Calculated properties

Ge2Sn3SiN8 [Pm], -1.5% biaxial strain in the (100) plane; r²SCAN; longest distance from N to its first shell of neighbours 2.101 Å; strain normal to the (100) plane 1.266 %
orthorhombic Al7N2P3As2 [Imm2], +2% axial strain in the [001] direction; GGA-PBEsol; longest distance from N to its first shell of neighbours 2.036 Å; mean transverse strain -0.637 %
orthorhombic ordered Sc0.5In0.5N [Pmn21], +1.6% axial strain in the [001] direction; r²SCAN; longest distance from N to its first shell of neighbours 2.180 Å; mean transverse strain -0.650 %
orthorhombic AlGa2N3 [Cmc21], +2.4% axial strain in the [010] direction; GGA-PBEsol; longest distance from N to its first shell of neighbours 1.963 Å; mean transverse strain -0.569 %
GeSi2N4 [P21/m], at 10 GPa; GGA-PBEsol; longest distance from N to its first shell of neighbours 1.826 Å; change in volume -4.051 %
orthorhombic ordered Hf0.75Zr0.25N [Cmmm], +0.75% isotropic strain within the (001) plane; GGA-PBEsol; longest distance from N to its first shell of neighbours 2.303 Å; strain normal to the (001) plane -0.526 %
Hf3Zr3CN5 [Cm], +3% uniaxial strain along [100]; GGA-PBE; longest distance from N to its first shell of neighbours 2.386 Å; mean transverse strain -0.712 %
GaAl2B2N5 [Cm], +2% uniaxial strain along [001]; GGA-PBEsol; longest distance from N to its first shell of neighbours 1.924 Å; mean transverse strain -0.574 %
orthorhombic Ti3HfCN3 [Amm2]; GGA-PBE; longest distance from N to its first shell of neighbours 2.224 Å
monoclinic Al3B5N8 [Pm], at 1 gigapascals; PBE+D3(BJ); longest distance from N to its first shell of neighbours 1.593 Å; change in volume -2.679 %
orthorhombic HfZr3CN3 [Amm2], -3.6% axial strain in the [001] direction; GGA-PBEsol; longest distance from N to its first shell of neighbours 2.327 Å; mean transverse strain 0.589 %
monoclinic ordered Ge0.5Si2.5N4 [Pm], -1% isotropic strain within the (001) plane; r²SCAN; longest distance from N to its first shell of neighbours 1.824 Å; strain normal to the (001) plane 0.687 %
monoclinic ordered Al0.25In0.75N [Cm], -1.5% isotropic strain within the (010) plane; r²SCAN; longest distance from N to its first shell of neighbours 2.208 Å; strain normal to the (010) plane 1.343 %
orthorhombic Zn2NBr [Pnma], -1.2% isotropic strain within the (100) plane; GGA-PBE; longest distance from N to its first shell of neighbours 1.951 Å; strain normal to the (100) plane 0.959 %
monoclinic AlB3N3P [Cm], +3% isotropic strain within the (001) plane; GGA-PBEsol; longest distance from N to its first shell of neighbours 1.607 Å; strain normal to the (001) plane -1.244 %
Si3Ge3N8 [Pm], -1.5% biaxial strain in the (001) plane; GGA-PBEsol; longest distance from N to its first shell of neighbours 1.849 Å; strain normal to the (001) plane 1.154 %